Computed values

| Formula | System | Method | Remark | Result |
|---|---|---|---|---|
| substrate-free ZrO2 film 5 cation layers thick, cut parallel to the (111) plane of the cubic Fm-3m crystal | in-plane lattice relaxed, with areas as cut, bare, held to its symmetry | r2SCAN+rVV10 | this method missed its lab check; keeps its phase only while its symmetry is held | change from the bulk in the spacing between cation layers 1 and 2 (counted from the surface, mean of both faces) 1.4 %; change from the bulk in the spacing between cation layers 2 and 3 (counted from the surface, mean of both faces) 3.1 % |
| a free-standing (112) film of 6 cation layers cut from anatase (I41/amd) TiO2 | with 1 H2O taken up on each face per 29 Å² cell | r2SCAN+rVV10 | not checked against measurements | change from the bulk in the spacing between cation layers 1 and 2 (counted from the surface, mean of both faces) -1.6 %; change from the bulk in the spacing between cation layers 2 and 3 (counted from the surface, mean of both faces) -0.2 %; change from the bulk in the spacing between cation layers 3 and 4 (counted from the surface, mean of both faces) -0.5 % |